* CuHg2InS4 in Cm: PET-OMat-S+D3(BJ) (machine-learned potential) volume 23.3 Å³/atom